Calculated properties

Compound; Symmetry; System; Method; Calculated widest gap near the Fermi level [eV]; Largest spin moment on one atom [μB]; observed
zinc-blende cadmium selenide; F-43m; Cu(Cd) defect, 1 out of 16; HSE; 0.809; 0.348; undoped CdSe (zincblende, F-43m): band gap 1.7 eV (300 K)